Task: estimate the r²SCAN result for the (131) Sc6Sb5Se surface (space group C2/m, #12).
Answer: surface energy 0.54 J/m²

Task: estimate the r2SCAN+rVV10 result for the (11-20) Nb3TeBr3Cl4 surface (space group P3m1, #156).
Answer: surface energy 0.73 J/m²

Task: estimate the r²SCAN result for the (001) ZnHgMg2Se4 surface (space group I-42m, #121).
Answer: surface energy 0.55 J/m²

Task: estimate the r2SCAN+D4 result for the (010) NbTaTe4 surface (space group P1, #1).
Answer: surface energy 0.18 J/m²

Q: What does r²SCAN give for the (211) IrRu2B2 surface (space group P4/mbm, #127)?
A: The surface energy is 2.21 J/m².

Task: estimate the r²SCAN result for the (10-14) Ga2Co15Y2 surface (space group R-3m, #166).
Answer: surface energy 2.07 J/m²

Task: estimate the r2SCAN+rVV10 result for the (100) TiHf3Ba4O12 surface (space group Im-3m, #229).
Answer: surface energy 1.40 J/m²

Task: estimate the r²SCAN result for the (121) FeTaSi2 surface (space group Immm, #71).
Answer: surface energy 2.32 J/m²

Task: estimate the r²SCAN result for the (010) surface of orthorhombic ZnSiN2 (space group Pna21).
Answer: surface energy 2.24 J/m²

Task: estimate the r2SCAN+rVV10 result for the (011) surface of BaCuScS3 (space group Cmcm).
Answer: surface energy 0.73 J/m²

Task: estimate the r²SCAN result for the (001) TiHfAs surface (space group Pnma, #62).
Answer: surface energy 1.91 J/m²

Task: estimate the r²SCAN result for the (103) surface of SrNd2Al2O7 (space group I4/mmm).
Answer: surface energy 1.63 J/m²

Task: estimate the PBEsol result for the (01-1) surface of SrBiVO5 (space group P-1).
Answer: surface energy 0.52 J/m²

Q: What does r²SCAN give for the (001) surface of NiAl2O4 (space group Imma)?
A: The surface energy is 1.75 J/m².

Q: What does r²SCAN give for the (111) V3Ca7N9 surface (space group P21/m, #11)?
A: The surface energy is 0.98 J/m².

Task: estimate the r2SCAN+rVV10 result for the (111) InAs2Te surface (space group P4/mmm, #123) (remark: perhaps lowered by a distortion).
Answer: surface energy 0.20 J/m²